Computed values

trigonal NaSrLaBr6 (P3), wavelength: 193, thickness: 1000, diameter: 30, bias: 2, gap: HSE06, bands: hse06 by AMSET (on HSE06's bands) => mobility of electrons in the photodiode 1.3 cm²/(V s), mobility of holes in the photodiode 1.7 cm²/(V s)
tetragonal BiAlSeCl4 (I-4) by AMSET (on r2SCAN's bands) => mobility of electrons in the photodiode 0.3 cm²/(V s), mobility of holes in the photodiode 0.1 cm²/(V s)
GeO2 (Fdd2), wavelength: 160, thickness: 2000, diameter: 50, bias: 3, gap: HSE06, bands: semilocal by AMSET (on r2SCAN's bands) => mobility of electrons in the photodiode 56.6 cm²/(V s), mobility of holes in the photodiode 1.2 cm²/(V s)
monoclinic Ba2Ag2Se3 (C2/m), wavelength: 850, thickness: 1500, diameter: 30, bias: 3, gap: HSE06, bands: hse06 by AMSET (on HSE06's bands) => mobility of electrons in the photodiode 66.3 cm²/(V s), mobility of holes in the photodiode 14.0 cm²/(V s)
triclinic TeSO5 (P-1), wavelength: 248, thickness: 2000, diameter: 80, bias: 5, gap: HSE06, bands: semilocal, shift: 0.38 by AMSET (on r2SCAN's bands) (remark: with an input set by hand) => mobility of electrons in the photodiode 0.8 cm²/(V s), mobility of holes in the photodiode 0.9 cm²/(V s)
tetragonal CdIn2GeN4 (I-42m), wavelength: 850, thickness: 1200, diameter: 5, bias: 3.4, gap: HSE06, bands: hse06, hole mobility: 7 by AMSET (on HSE06's bands) (remark: with an input set by hand) => mobility of electrons in the photodiode 1818.5 cm²/(V s)
tetragonal Zr3SiO8 (I-42m) by AMSET (on r2SCAN's bands) => mobility of electrons in the photodiode 4.5 cm²/(V s), mobility of holes in the photodiode 2.8 cm²/(V s)
2H-LiNbSe2 (P63/mmc) by AMSET (on r2SCAN's bands) => mobility of electrons in the photodiode 258.4 cm²/(V s), mobility of holes in the photodiode 247.7 cm²/(V s)
Sr2P2S6 (P21/c) by AMSET (on r2SCAN's bands) => mobility of electrons in the photodiode 5.4 cm²/(V s), mobility of holes in the photodiode 2.5 cm²/(V s)
stannite CuZn2InS4 (I-42m) by AMSET (on HSE06's bands) => mobility of electrons in the photodiode 346.9 cm²/(V s), mobility of holes in the photodiode 40.9 cm²/(V s)
rhombohedral PbS2 (R-3m), wavelength: 355, thickness: 2000, diameter: 80, bias: 5, gap: HSE06, bands: semilocal, permittivity: 17 by AMSET (on r2SCAN's bands) (remark: with an input set by hand) => mobility of electrons in the photodiode 125.6 cm²/(V s), mobility of holes in the photodiode 16.8 cm²/(V s)
hexagonal Ba3MgSb2O9 (P63/mmc), wavelength: 213, thickness: 1200, diameter: 40, bias: 3, gap: HSE06, bands: semilocal, electron mobility: 200 by a device simulation on DFT inputs (remark: with an input set by hand) => mobility of electrons in the photodiode 200.0 cm²/(V s)